r²SCAN run on Hf3VCN3 in I4mm (remark: not the ground state) finished: density = 11.65 g/cm³, mean distance to the nearest neighbour = 2.220 Å, lattice constant a = 4.513 Å, lattice constant c = 8.960 Å, mean distance from the V site to its 6 nearest neighbours = 2.256 Å
MACE-MPA-0 (machine-learned potential) run on Rh5Ni in P4/mmm, -1% uniaxial strain along [001] (remark: without LO-TO splitting) finished: top optical phonon = 225 cm-1